Within r²SCAN+U+rVV10, Ba2VI6 in P21/c is found to have a magnetization of 0.099 T.
Within r²SCAN+rVV10, SnGaLiSe4 in I-4 is found to have a basal-plane hole effective mass of 1.3 m₀ and a hole effective mass along c of 1.2 m₀.
Within r²SCAN+rVV10, ScPTe in Pmm2 is found to have a density of states at the Fermi level of 0.26 per eV per atom.
Pu2LaF11 in Ibam was studied in r²SCAN+U, where its energy above hull (E_hull) equals 49 meV per atom and its density equals 5.54 g cm⁻³.
SrCuF4 in I41/a was studied in r2SCAN, where its ΔE to next VB (same spin) equals 0.00 eV.
Within r2SCAN, FeYBN in P4/nmm is found to have a product of resistivity and electron mean free path along the least favourable axis of 35.8 ×10⁻¹⁶ Ω m².
Within r2SCAN, RuMgAs in P-62m is found to have an absorption cross section per particle volume (C_abs/V) for a small sphere immersed in water, 400 to 700 nm of 17 μm²/μm³ and an absorption cross section per particle volume (C_abs/V) for a small sphere immersed in water, 700 to 1350 nm of 5.6 μm²/μm³.
NdCe2Tl3S6 in C2/m was studied in r²SCAN+rVV10, where its m_e* equals 7.30 m₀.
Within r2SCAN, ZnPtNi2 in P4/mmm is found to have a Zn quadrupolar coupling magnitude of 7.38 MHz and a highest NQR transition frequency for Zn of 2.21 MHz.
Within r²SCAN+U+rVV10, C2H12Fe2N2O10P2 in P21/c is found to have a C 2p PDOS per atom integrated over occupied states of 2.9, a C 2p-band center vs. VBM (occupied states) of -5.21 eV, a P 3p PDOS per atom integrated over occupied states of 1.1, a P 3p-band center vs. VBM (occupied states) of -4.95 eV, an O 2p PDOS per atom integrated over occupied states of 5.1 and an O 2p-band center vs. VBM (occupied states) of -2.88 eV.
Within r2SCAN, Cu5MgGe2 in P4/mmm is found to have a nearest-neighbour Cu–Cu distance of 2.52 Å, a first-neighbor distance r(Cu–Ge) of 2.52 Å and a first-neighbor distance r(Mg–Cu) of 2.67 Å.
SnVNi2 in C2/m was studied in r2SCAN, where its product of resistivity and electron mean free path along the least favourable axis equals 53.4 ×10⁻¹⁶ Ω m².
Zn2BaK2O4 in C2/m was studied in r2SCAN, where its O 2p PDOS per atom integrated over occupied states equals 5.4 and its O 2p-band center vs. VBM (occupied states) equals -1.44 eV.
Within r2SCAN, NbTa2Ti8 in C2/m is found to have a ΔH_f of 0.1 eV per atom.
Within r2SCAN, La2MgRh3Ga4 in P-4m2 is found to have a reflectance (λ = 450 nm) of 55 %, a reflectance (λ = 550 nm) of 57 %, a reflectance (λ = 633 nm) of 55 % and a reflectance (λ = 650 nm) of 57 %.
Within r²SCAN+rVV10, NpKRb2Cl8 in P2/m is found to have an average volume per atom of 33 Å3/atom.
Sr2SeBr2F in Ibam was studied in r²SCAN+rVV10, where its ΔH_f equals -2.6 eV per atom.
Ti3Hf2Sc in P-62m was studied in r2SCAN, where its reflectance (λ = 450 nm) equals 58 %, its reflectance (λ = 550 nm) equals 60 %, its reflectance (λ = 633 nm) equals 60 % and its reflectance (λ = 650 nm) equals 59 %.
PbGeF6 in R-3 was studied in r2SCAN, where its electron density-of-states effective mass equals 0.76 m₀, its N_c at room temperature equals 1.7e+19 cm⁻³, its CB1–CB2 separation equals 2.01 eV, its hole effective mass equals 7.7 m₀, its m_h* (DOS) equals 19 m₀ and its N_V (300 K) equals 2.1e+21 cm⁻³.
Within r2SCAN, Ti3GeC2 in P6_3/mmc is found to have an EFG V_zz (Ge) of -21.4 ×10²¹ V/m², an EFG asymmetry parameter η at the Ge site of 0.00, a Ge quadrupolar coupling magnitude of 101 MHz, a highest NQR transition frequency for Ge of 16.9 MHz, an EFG V_zz (C) of 0.34 ×10²¹ V/m² and an EFG asymmetry parameter η at the C site of 0.00.
Ag5AsO4F2 in Amm2 was studied in r2SCAN, where its average volume per atom equals 14 Å3/atom.
Within r2SCAN, ZnPd4Ca5 in P4/mmm is found to have an average Bader charge of Ca of 1.32 e, an average Bader charge of Pd of -1.39 e and an average Bader charge of Zn of -1.07 e.
Within r²SCAN+rVV10, TlNbOI4 in C2 is found to have a m_e* of 0.73 m₀.
Al2Au8Mn in P-1 was studied in r2SCAN, where its 24 component of the elastic stiffness tensor in Voigt notation equals 2.2 GPa, its 25 component of the elastic stiffness tensor in Voigt notation equals 1.7 GPa, its 26 component of the elastic stiffness tensor in Voigt notation equals 13.0 GPa, its 34 component of the elastic stiffness tensor in Voigt notation equals -6.6 GPa, its 35 component of the elastic stiffness tensor in Voigt notation equals -13.4 GPa and its 36 component of the elastic stiffness tensor in Voigt notation equals 3.0 GPa.